low-density amorphous structure of InGaZnO4 at 4.75 grams per cubic centimetre, Ga atom (bonded to 4 O; 3.14 Å from the defect) at interstitial H (charge -1; as a hydroxyl; nearest metals Zn at 2.6 Å, Zn at 2.6 Å, In at 2.7 Å, Ga at 2.8 Å and Ga at 3.1 Å) / r2SCAN (remark: such values missed their lab check; a learned potential made the glass; metals trap two of the electrons, and in HSE06 such forms are almost never as stable as charge +1) / quadrupole coupling C_Q of ⁷¹Ga: -15.4 MHz / field-gradient asymmetry η: 0.78